{"compound": "amorphous multicomponent oxide with In, Ga and Zn cations in a mole ratio of 3:2:1", "system": "24 Ga atoms, melt-quench model no. 5, without defects", "method": "r2SCAN", "remark": "not checked against measurements; a learned potential made the glass", "standard deviation of the initial-state Ga 1s core-level shift across atoms [eV]": 0.18, "most negative initial-state Ga 1s XPS chemical shift from the mean binding energy [eV]": -0.61, "highest initial-state Ga 1s core-level shift (CLS) with respect to the atoms' mean binding energy [eV]": 0.34}